Computed values

Q: What does HSE06+rVV10 on r2SCAN+rVV10 geometries give for lone vanadium adatom on suspended monolayer 1H-MoTe2 with a molybdenum monovacancy (remark: not checked against measurements; leaving the opening costs more)?
A: The barrier to pass through the sheet from its deepest site is 5.57 eV.